* In₃AlAsSb₃ (#8): DFT-HSE06 (remark: doubtful: it includes the strain energy of another functional's geometry) energy of mixing from In4AsSb3 and Al4AsSb3 in the I-42m structure 2.382 meV/atom